crystal & case & theory & remark & segregation energy from the sixth atomic layer to an adatom's place (negative if favourable) [eV] & segregation energy from the sixth atomic layer to the top atomic layer (a site that bears an adatom) (negative if favourable) [eV] & segregation energy from the sixth atomic layer to the top atomic layer (a threefold site) (negative if favourable) [eV] & E$_{seg}$ (layer 6 → layer 2), negative if favorable [eV] & segregation energy from the sixth atomic layer to the third atomic layer, negative if favourable [eV] \\
\hline
clean Si(111)-2×2 adatom surface & neutral Sb atom on Si's site, lateral cell area of 1.54 nm² & r2SCAN+rVV10 & this method missed its lab check & -1.55 & -1.01 & -1.60 & -0.66 & -0.35 \\